| compound | space group | theory | remark | V/N [A^3/atom] |
|---|---|---|---|---|
| CaHgO$_{2}$ | R$\bar{3}$m | MACE-MPA-0+D3(BJ) (machine-learned potential) | - | 17.4 |
| Fe3Ni4Ga | Fmmm | DFT-PBEsol | - | 11.0 |
| Au12Zn3Cu | Im-3m | SG4 | - | 16.0 |
| CoCuSe$_{4}$Ti | Imma | DFT-HSE06 | - | 19.5 |
| Al$_{3}$As$_{2}$Ga$_{3}$NP$_{3}$ | Pm | DFT-PBEsol | - | 19.2 |
| CaB2C2 | I4/mcm | DFT (LDA) | - | 10.1 |
| FeMnNi$_{3}$Pt$_{3}$ | Pmmm | DFT-PBEsol | - | 12.7 |
| BGaInP$_{3}$ | Cm | DFT-r2SCAN | - | 18.6 |
| O$_{6}$ThTiZr | Cm | DFT-HSE06 | - | 13.7 |
| PdV$_{7}$ | Im$\bar{3}$m | DFT-PBEsol | - | 13.1 |
| HfNbPd | P4/nmm | r2SCAN+D3(BJ)-ATM+SOC | - | 17.9 |
| CoMoSi | Pnma | DFT-PBEsol | - | 12.3 |
| bulk Janus 2H-MoSSe | - | PET-OMat-S+D3(BJ) (machine-learned potential) | - | 18.5 |
| F$_{8}$Ni$_{2}$Pt | C2/m | PET-OMat-S (machine-learned potential) | not the ground state | 12.3 |
| TiNb3Mo5 | Imm2 | DFT-r2SCAN | - | 16.4 |
| Rh$_{4}$Ru | C2/m | DFT-HSE06 | - | 13.4 |